Task: estimate the hybrid DFT (HSE06) result for HfFeIrIn (F-43m, #216) (ε<sub>biax</sub> = +2.4% in the (110) plane, all other strains zero).
Answer: total energy per atom referenced to zero strain 25.80 meV per atom and mean biaxial stress (tension positive) 10.14 GPa

Task: estimate the DFT (PBEsol) result for CdZn3Se3Te (Pmm2) (-1.2% uniaxial strain along [010]).
Answer: total energy per atom referenced to zero strain 0.753 meV per atom and uniaxial stress (+ tensile, − compressive) -0.804 GPa

Q: What does mBEEF give for GaAlAsSb (P3m1) (-1.2% biaxial strain in the (0001) plane)?
A: The total energy per atom referenced to zero strain is 4.112 meV per atom and the mean biaxial stress (tension positive) is -2.388 GPa.

Q: What does DFT (r2SCAN) give for SrBi<sub>2</sub>S<sub>6</sub> (P-31m, #162) (+2% axial strain along [1-100] at fixed cross-section)?
A: The total energy per atom referenced to zero strain is 2.459 meV per atom and the uniaxial stress (+ tensile, − compressive) is 1.355 GPa.

Task: estimate the DFT (r2SCAN) result for V<sub>6</sub>Mo (R-3, #148) (under biaxial strain of -3% in the (0001) plane) (remark: doubtful).
Answer: total energy per atom referenced to zero strain 10.19 meV per atom

Q: What does Stillinger-Weber (force field) give for ordered Hg<sub>0.75</sub>Zn<sub>0.25</sub>Te (Pm, #6) (-3.6% axial strain along [100] at fixed cross-section)?
A: The total energy per atom referenced to zero strain is 9.217 meV per atom and the uniaxial stress (+ tensile, − compressive) is -2.535 GPa.

Task: estimate the PET-OMat-S (machine-learned potential) result for Ge<sub>3</sub>Si<sub>11</sub> (R3m, #160) (+1.6% uniaxial deformation along [1-100]).
Answer: total energy per atom referenced to zero strain 2.422 meV per atom and uniaxial stress (+ tensile, − compressive) 2.323 GPa

Q: What does DFT (PBEsol) give for Ac<sub>2</sub>YTl<sub>3</sub>Te<sub>6</sub> (C2/m, #12) (ε<sub>biax</sub> = +2% in the (010) plane, all other strains zero)?
A: The total energy per atom referenced to zero strain is 6.439 meV per atom and the mean biaxial stress (tension positive) is 1.339 GPa.

Q: What does DFT (r2SCAN) give for Mg<sub>2</sub>SiO<sub>4</sub> (Fd-3m, #227) (+3% uniaxial deformation along [111])?
A: The total energy per atom referenced to zero strain is 8.456 meV per atom and the uniaxial stress (+ tensile, − compressive) is 10.05 GPa.

Q: What does r2SCAN+rVV10 give for Zr<sub>3</sub>S<sub>2</sub>Se<sub>4</sub> (P-3m1, #164) (under biaxial strain of -2% in the (0001) plane)?
A: The total energy per atom referenced to zero strain is 9.592 meV per atom and the mean biaxial stress (tension positive) is -3.218 GPa.

Q: What does r2SCAN+rVV10 give for AgSnSb (F-43m, #216) (+2.25% uniaxial deformation along [001])?
A: The total energy per atom referenced to zero strain is 2.282 meV per atom and the uniaxial stress (+ tensile, − compressive) is 1.185 GPa.

Task: estimate the PET-OMat-S (machine-learned potential) result for Hf<sub>2</sub>ZnN (R-3m, #166) (under biaxial strain of +2.4% in the (0001) plane).
Answer: total energy per atom referenced to zero strain 15.38 meV per atom and mean biaxial stress (tension positive) 6.375 GPa